Simulation summary

formula & space group & method & mean atomic volume [Å3/atom] \\
\hline
Bi2CaS4 & Pnma, no. 62 & r2SCAN+rVV10 & 25.1 \\
SrLa5Zn4 & P4/mmm & DFT (r2SCAN) & 30.5 \\
PaCa2Rb3S6 & C2/m, no. 12 & r2SCAN+rVV10 & 27.6 \\
Fe9Ti2Y & R-3m, no. 166 & DFT (r2SCAN) & 13.9 \\